Simulation summary

Compound, Space group, Theory, Result
Sc2Si, "P4/nmm, No. 129", hybrid DFT (HSE06), calculated E_gap 0.00 eV
K4BaSnSe2Te2, Pm, DFT (PBEsol), transverse elastic wave velocity in the polycrystal 1.224 km s⁻¹; θD^el 116.1 K